Computed values

Mo2WSn6 [C222]; DFT (PBE) (remark: doubtful: the gap is so narrow that the bands may be crossed or inverted); computed VBM–CBM gap: 0.13 eV
copper tin oxide (CuSnO2) [P4mm, no. 99], sheet, 2L; DFT (PBE); computed VBM–CBM gap: 0.00 eV